Simulation summary

At the G0W0 from r²SCAN level, NaSi2N3 (P61) shows a calculated minimum direct band gap (G0W0+SOC) of 5.61 eV and a calculated E_g,dir − E_g (G0W0+SOC) of 0.00 eV.
According to HSE06 + spin-orbit coupling, Ge/Si0.9375Ge0.0625 on Si0.03Ge0.97(001) has an electron barrier from Ge into Si0.9375Ge0.0625 of -0.720 eV, a hole barrier from Ge into Si0.9375Ge0.0625 of 0.494 eV, a calculated band gap E_g of Ge of 0.715 eV and a calculated band gap E_g of Si0.9375Ge0.0625 of 0.489 eV.
According to r²SCAN+rVV10, C2/m Ta2Te3(20-1) on Fm-3m RbCl(100) (remark: this method failed a lab check: work of separation) has a work of separation (WoS) of 0.209 J/m^2.
At the r2SCAN level, Ta6LiC6F2 (P-4m2) shows a mean atomic volume of 11.3 Å3/atom.